Calculated properties

Within DFT (PBEsol), a two-dimensional structure of bismuth trisulfide (biaxially strained in plane by +1%) is found to have an ionisation energy of 5.9 eV.